Computed values

Cd3 Li1 O4 Rb1 [Cm, No. 8], uniaxial strain ∥ [010]: -0.5% | HSE06 | calculated electronic band gap 2.09 eV
Mn1 Pd8 [I4/mmm, No. 139] | MACE-MPA-0 (machine-learned potential) | volume 15.4 Å3/atom
B2 PdAl | PBEsol | volume 14.1 Å3/atom
Al5 Co1 Ta1 [P4/mmm, No. 123] | r2SCAN | volume 15.1 Å3/atom
Cu1 Lu1 O2 [R-3m, No. 166] | MS0 | effective mass of electrons 0.67 m0
Ba1 Be2 Sb2 [I4/mmm, No. 139] | HSE06 (remark: doubtful) | calculated electronic band gap 0.21 eV
Br1 H1 I1 Lu1 [P6_3mc, No. 186] | vdW-DF | volume 25.5 Å3/atom
C3 Ga1 Ge3 N1 [Pm, No. 6], with the lattice vectors of GaSi3C3N | HSE06 | calculated electronic band gap 3.13 eV